| compound | space group | measured | method | result |
|---|---|---|---|---|
| AcCd2 | #74 | - | DFT (r2SCAN) | density ρ 8.46 g/cc; cohesive energy of the solid 2.28 eV/atom; D(EF) 0.941 per eV per atom |
| BaSn2F6·H2O | #2 | - | r²SCAN+rVV10 | density ρ 4.66 g/cc; energy above the convex hull of competing phases 20 meV per atom; cohesive energy of the solid 4.38 eV/atom |
| Al7Ge2Si5Se6 | #156 | - | DFT-PBEsol | density ρ 3.31 g/cc; energy above the convex hull of competing phases 62 meV per atom; D(EF) 0.09 per eV per atom |
| hafnium germanate (HfGeO4) | #141 | - | DFT (r2SCAN) | density ρ 7.51 g/cc; energy above the convex hull of competing phases 20 meV per atom; cohesive energy of the solid 6.41 eV/atom |
| Cd2GeAs4 | #62 | - | r²SCAN+rVV10 | density ρ 5.83 g/cc; energy above the convex hull of competing phases -2 meV per atom; cohesive energy of the solid 2.84 eV/atom |
| K3InBi2 | #72 | - | r²SCAN+rVV10 | density ρ 4.40 g/cc; energy above the convex hull of competing phases 8 meV per atom; cohesive energy of the solid 2.23 eV/atom |
| copper(I) perrhenate (CuReO4) | #63 | CuReO4 (phase not stated): density = 5.7 g/cm³ | r²SCAN+U | density ρ 6.20 g/cc; energy above the convex hull of competing phases 10 meV per atom |
| TiNbS4 | #194 | - | r²SCAN+rVV10 | density ρ 3.85 g/cc; energy above the convex hull of competing phases 2 meV per atom; cohesive energy of the solid 5.37 eV/atom; D(EF) 0.10 per eV per atom |
| AlTeI | Pnma | - | r²SCAN+rVV10 | density ρ 4.24 g/cc; energy above the convex hull of competing phases 21 meV per atom; cohesive energy of the solid 3.19 eV/atom |
| La5AuTe4 | I4/mmm | - | DFT (r2SCAN) | density ρ 6.94 g/cc; cohesive energy of the solid 4.83 eV/atom; D(EF) 0.784 per eV per atom |
| Ba2SbF7 | P21/c | - | r²SCAN+rVV10 | density ρ 5.46 g/cc; energy above the convex hull of competing phases 8 meV per atom; cohesive energy of the solid 4.92 eV/atom |
| FeB-type titanium monosilicide | #62 | density = 4.21 g/cm³ (X-ray) | DFT (r2SCAN) | density ρ 4.28 g/cc; energy above the convex hull of competing phases -45 meV per atom; cohesive energy of the solid 5.46 eV/atom; D(EF) 0.24 per eV per atom |
| GdMnNiCu3 | #38 | - | DFT (r2SCAN) | density ρ 8.54 g/cc; energy above the convex hull of competing phases 12 meV per atom; cohesive energy of the solid 4.14 eV/atom; D(EF) 0.43 per eV per atom |
| LaAl3C3 | #194 | - | DFT (r2SCAN) | density ρ 4.52 g/cc; energy above the convex hull of competing phases 49 meV per atom; cohesive energy of the solid 5.63 eV/atom; D(EF) 0.06 per eV per atom |
| Mg2Mo3O8 | #160 | - | DFT (r2SCAN) | density ρ 5.09 g/cc; cohesive energy of the solid 5.65 eV/atom |
| W2Mn3Os | #194 | - | DFT (r2SCAN) | density ρ 14.74 g/cc; energy above the convex hull of competing phases 113 meV per atom; cohesive energy of the solid 5.57 eV/atom; D(EF) 0.73 per eV per atom |
| Ba4SrCo2N4 | P21/c | - | DFT (r2SCAN) | density ρ 5.12 g/cc; energy above the convex hull of competing phases 14 meV per atom; cohesive energy of the solid 4.10 eV/atom |
| MnV5O12 | #6 | - | r²SCAN+U | density ρ 4.74 g/cc |
| KYTe2 | #166 | - | r²SCAN+rVV10 | density ρ 4.54 g/cc; energy above the convex hull of competing phases -161 meV per atom; cohesive energy of the solid 4.22 eV/atom |
| Rb6PdH2 | #12 | - | r²SCAN+rVV10 | density ρ 2.09 g/cc; energy above the convex hull of competing phases 48 meV per atom; cohesive energy of the solid 1.68 eV/atom; D(EF) 0.42 per eV per atom |
| Ir3Ge2Te | P21/m | - | r²SCAN+rVV10 | density ρ 13.08 g/cc; energy above the convex hull of competing phases 143 meV per atom; cohesive energy of the solid 5.73 eV/atom; D(EF) 0.41 per eV per atom |
| dysprosium orthogallate (DyGaO3) | #160 | - | DFT (r2SCAN) | density ρ 7.50 g/cc; energy above the convex hull of competing phases 101 meV per atom |
| Ag2Ti2VO6(PO4) | #4 | - | r²SCAN+rVV10 | density ρ 4.78 g/cc; energy above the convex hull of competing phases 25 meV per atom; cohesive energy of the solid 5.73 eV/atom |
| ScTeS | Immm | - | DFT (r2SCAN) | density ρ 4.80 g/cc; energy above the convex hull of competing phases 171 meV per atom; cohesive energy of the solid 4.52 eV/atom; D(EF) 0.14 per eV per atom |